DFT results

We ran transition-state theory on r²SCAN+rVV10 on the reaction O-H* + CoCp(CO)2 → O-Co(CO)2* + CpH (CoCp(CO)2 = dicarbonyl(cyclopentadienyl)cobalt) at a full inhibitor layer of acetic acid (bound by AcOH + OH* → C2H3O2* + H2O; 3.4 per nm²) on a-SiO2 with an OH site density of 4.1 sites/nm² (lateral cell area 1.45 nm², under 10 Pa of gas) (remark: not checked against measurements; from a constrained structure, not a true saddle; one patch of a glass that a learned potential made; the slab has a lower form; with estimated vibrations) and found that its log₁₀ of the net reaction rate per surface site (s⁻¹) at 150 °C, side reactions ignored is -27.0, its log₁₀ of the net reaction rate per surface site (s⁻¹) at 250 °C, side reactions ignored is -22.0 and its log₁₀ of the net reaction rate per surface site (s⁻¹) at 350 °C, side reactions ignored is -18.5.
We ran optB88-vdW//r²SCAN+rVV10 on the reaction O-H* + Hf(NMe2)4 → O-Hf(NMe2)3* + HNMe2 (Hf(NMe2)4 = tetrakis(dimethylamido)hafnium) at a full inhibitor layer of 3-hexyne (bound by hexyne + H* → C6H11*; 2.8 per nm²), less one molecule per cell, on wurtzite CoO(0001) with 5.7 bridging OH per nm² (a model of cobalt's native oxide) (1.40 nm² cell) (remark: not checked against measurements; the top may be a constrained point on the way into the layer; this method nearly closes the oxide's gap) and found that its saddle-point energy relative to the isolated reactants is -0.45 eV.
When bis(acetylacetonato)dioxomolybdenum adsorbed on Si(100) (2×1) reconstructed surface with every dimer atom capped by one H (cell footprint 2.36 nm²) is calculated with rev-vdW-DF2//r²SCAN+rVV10 (remark: not checked against measurements), the molecular ΔE_ads (negative for binding) is -0.76 eV.
When the reaction [C4H11O3Si]H* + Hf(NMe2)4 → [C4H11O3Si]Hf(NMe2)3* + HNMe2 (Hf(NMe2)4 = tetrakis(dimethylamido)hafnium) at a full inhibitor layer of butyltrihydroxysilane (bound by Si(nBu)(OH)3 → SiC4H11O3* + ½ H2; 5.1 per nm²) on bare Ru(0001) (1.57 nm² cell, gas at 10 Pa) is calculated with transition-state theory on rev-vdW-DF2//r²SCAN+rVV10 (remark: not checked against measurements; a product has no bond to the surface, and might desorb; an unconfirmed saddle; with estimated vibrations), the log10 of the backward rate constant (s⁻¹) at 250 °C is 7.7.
We ran r²SCAN+rVV10 on the reaction MoCp2H2 → MoH(C5H5)2* + H* (MoCp2H2 = bis(cyclopentadienyl)dihydridomolybdenum) at a full inhibitor layer of aniline (bound by aniline → C6H6N* + ½ H2; 2.7 per nm²), less one molecule per cell, on pristine W(110) (cell footprint 1.48 nm²) (remark: not checked against measurements; other bonds change too) and found that its ΔE_r for forming the adsorbed products from the non-interacting reactants is -2.02 eV.
We ran ωB97M-V//r²SCAN+rVV10 on the reaction N-H* + Ru(PhEt)(Et-chd) → N-Ru(PhEt)(Et-chd·H)* (Ru(PhEt)(Et-chd) = (1-ethyl-1,4-cyclohexadiene)(ethylbenzene)ruthenium) on amorphous Si3N4 with 4.3 F and 4.3 NH per nm² (1.16 nm² cell) (remark: not checked against measurements; its edge-sharing tetrahedra may be unusually reactive; one patch of a glass that a learned potential made; the path runs on past a lower product; the slab has a lower form) and found that its ΔE_r for forming the adsorbed products from the non-interacting reactants is 0.35 eV.
We ran optB88-vdW//r²SCAN+rVV10 on the reaction Mo(C6H6)* + H2 → MoH(C6H6·H)* on a-TiO2 surface (4.1 OH·nm⁻²) after conversion of Mo(C6H6)2 to Mo(C6H6)* with C6H6 evolution (cell footprint 1.46 nm²) (remark: not checked against measurements; one patch of a glass that a learned potential made; the precursor's own reaction is doubtful; the product is barely a minimum; the reference surface relaxed to a lower form) and found that its ΔE_r for forming the adsorbed products from the non-interacting reactants is 0.32 eV.
When the reaction C2H5O* → C2H5* + O* at a full inhibitor layer of ethanol (bound by EtOH → C2H5O* + ½ H2; 6.7 per nm²) on pristine (100) surface of TiN (cell footprint 1.78 nm²) is calculated with RPBE//r²SCAN+rVV10 (remark: r2SCAN+rVV10 missed its lab check on layers' densities and losses), the activation barrier is 2.03 eV.
When the reaction HfCl4 → HfCl3* + Cl* at a full inhibitor layer of aniline (bound by aniline → C6H6N* + ½ H2; 3.9 per nm²), less one molecule per cell, on bare TaN(100) (cubic, distorted) (cell footprint 1.54 nm²) is calculated with r²SCAN+rVV10 (remark: its electronic state is in doubt; the ideal slab's distortion is peculiar to this cell), the reacting Hf···Cl separation at the transition state is 3.25 Å, the reacting Hf···Ta separation at the transition state is 3.42 Å and the reacting Cl···Ta separation at the transition state is 2.86 Å.
When the reaction Ru(EtCp)2 → C14H17Ru* + H* (by C-H scission; Ru(EtCp)2 = bis(ethylcyclopentadienyl)ruthenium) at a full inhibitor layer of 1,2-ethanedithiol (bound by ethanedithiol → C2H5S2* + ½ H2; 6.1 per nm²) on pristine Cu(111) (cell footprint 1.48 nm²) is calculated with r²SCAN+rVV10 (remark: not checked against measurements; a surface atom is drawn up, over an unknown barrier; from a constrained structure, not a true saddle), the saddle-point energy relative to the isolated reactants is 2.28 eV, the energy barrier with respect to the adsorbed state is 3.02 eV and the inhibitor-induced shift in transition-state energy (inhibited minus uninhibited surface, each at its best site) is 2.32 eV.
We ran transition-state theory on rev-vdW-DF2//r²SCAN+rVV10 on MoF6 adsorbed on a full inhibitor layer of trimethoxy(propyl)silane (bound by Si(nPr)(OMe)3 → SiC5H13O2* + CH2O* + ½ H2; 2.0 per nm²) on pristine Mo(110) (cell footprint 1.54 nm²) (remark: not checked against measurements; it binds more strongly between the inhibitors; the adsorbed precursor is ionized, so this holds only at about one per cell; with estimated vibrations) and found that its k_B T² d ln k_des/dT for molecular desorption at 400 °C is 1.58 eV, its log10 of the rate constant for non-dissociative desorption in s⁻¹ at 250 °C is 0.1, its log10 of the rate constant for non-dissociative desorption in s⁻¹ at 400 °C is 3.5 and its log10 of the rate constant for non-dissociative desorption in s⁻¹ at 550 °C is 5.6.
We ran r²SCAN+rVV10 on Mo(CO)6 adsorbed on pristine (100) surface of TiC (cell footprint 1.21 nm²) and found that its shortest C–C distance between the molecule and the surface is 1.39 Å, its closest O···Ti contact, O of the molecule to Ti of the surface is 2.04 Å, its closest C···Ti contact, C of the molecule to Ti of the surface is 2.31 Å, its maximum C-O bond elongation upon adsorption is 14 % and its net Bader charge of the adsorbed molecule is -1.08 e.
When the reaction Ru(tmm)(CO)3 → RuC7H6O3* (in which its C bonds to the surface's O; Ru(tmm)(CO)3 = tricarbonyl(trimethylenemethane)ruthenium) on bare amorphous HfO2 (1.19 nm² cell) is calculated with rev-vdW-DF2//r²SCAN+rVV10 (remark: r2SCAN+rVV10 missed its lab check on barriers; one patch of a glass that a learned potential made; the adsorbed molecule has a nearly broken bond), the energy barrier with respect to the adsorbed state is 0.21 eV.
When the reaction Ru(EtCp)* + H2 → RuH(EtCp)* + H* (with that H on an atom that held the fragment) on amorphous Al2O3 surface with an OH density of 7.2 nm⁻² and chemisorbed O-Ru(EtCp)* formed when Ru(EtCp)(NC4H4) reacts at O-H* and releases pyrrole (cell footprint 1.11 nm²) is calculated with r²SCAN+rVV10 (remark: one patch of a glass that a learned potential made; the precursor's own reaction is doubtful; the reference surface relaxed to a lower form; the slab has a lower form), the d(H–O) of the new bond in the product is 1.04 Å and the d(Ru–H) of the new bond in the product is 1.69 Å.
We ran transition-state theory on r²SCAN+rVV10 on H2O adsorbed on a full inhibitor layer of trimethoxy(propyl)silane (bound by Si(nPr)(OMe)3 + H* → SiC5H13O2* + CH4O; 2.0 per nm²) on amorphous WO3 with an OH density of 4.1 nm⁻², as a model of native W oxide (lateral cell area 1.46 nm², under 10 Pa of gas) (remark: this method missed its lab check on layers' densities and losses; one patch of a glass that a learned potential made) and found that its base-10 logarithm of the equilibrium fractional coverage of the intact adsorbate at 250 °C, without reactions is -7.6.
When the reaction Ru(EtCp)* + H2 → RuH(EtCp)* + H* (with that H on an atom that held the fragment) on AlN(0001), with NH2 on three in four of the top Al atoms and NH3 on the rest, carrying the product of N-H* + Ru(EtCp)(NC4H4) → N-Ru(EtCp)* + pyrrole (1.00 nm² cell) is calculated with rev-vdW-DF2//r²SCAN+rVV10 (remark: not checked against measurements; the polar slab has an unscreened field; the precursor's own reaction is doubtful), the energy barrier with respect to the adsorbed state is 0.93 eV, the saddle-point energy relative to the isolated reactants is 0.85 eV and the ΔE_r for forming the adsorbed products from the non-interacting reactants is -0.03 eV.